Computed values

compound & symmetry & system & theory & remark & result \\
\hline
Zn5N3 & P-31m & - & DFT-r2SCAN & - & ρ 5.88 g/cc; energy relative to competing phases 34 meV per atom; cohesive energy 2.71 eV per atom; D(E$_F$) 0.05 per eV per atom \\
SnS$_3$ & P1 & - & r²SCAN+rVV10 & - & ρ 3.75 g/cc; energy relative to competing phases 11 meV per atom; cohesive energy 3.55 eV per atom \\
(1 0 0) Re$_2$IrRhCu$_2$S$_8$ surface & I$\bar{4}$ & - & DFT-r2SCAN & - & work function 4.9 eV \\
(1 1 0) cubic distrontium silicide surface & Fm$\bar{3}$m & - & DFT-r2SCAN & - & surface energy 0.6 J m⁻² \\
PtNiDyO$_4$ & P$\bar{1}$ & - & r²SCAN+U & 4f moments left out & net magnetization 0.3 μ_B/atom \\
AlRu$_3$Cr$_2$ & P$\bar{3}$m1 & - & DFT-PBEsol & - & net magnetization 0.0 μ_B/atom \\
Ir$_2$Co & P6$_3$mc & - & DFT-r2SCAN & - & volume 13 Å³ per atom \\
V$_3$NbS$_8$ & Cm & double counting: fixed, bands: pbesol, kelvin: 600 & PBEsol+DMFT at 600 K with a fixed double counting & - & percentage of magnetic-ion-derived states at the poorer edge of the DMFT gap E$_g$, reported as 0 if E$_g$ is zero or set by a wide band 0.00 % \\
AlIn$_4$Fe$_6$MnO$_{18}$ & Amm2 & - & r²SCAN+U+rVV10 & - & shear modulus μ 79 GPa; modulus of elasticity 208 GPa \\
TiCrCaSrO$_6$ & P4$_2$/n & - & r²SCAN+U & - & site magnetic moment (max.) 1.69 μB; magnetization 0.21 T; energetic preference for ferromagnetism over the lowest-lying alternative ordering 1 meV per magnetic atom \\
hexagonal Laves phase Fe$_2$Hf & - & - & DFT-r2SCAN & - & shear modulus μ 92 GPa; modulus of elasticity 229 GPa \\
Ni$_2$BaCl$_6$ & P$\bar{3}$1m & - & r²SCAN+U & - & formation energy -1.6 eV per atom \\